[vdW-DF3-opt2] Nb5Ge2Sb [I4/mcm], neutral H interstitial, 32-atom cell, from the pure elements (remark: doubtful: it includes the strain energy of another functional's geometry): defect formation enthalpy ΔHf = -0.56 eV
[r²SCAN+SOC] CaMgIn(001) [P4/nmm, no. 129], 16.4-Å-thick slab (remark: doubtful): density of electronic states g(E) within roughly 0.2 eV on either side of the Fermi level = 0.533 states/eV per atom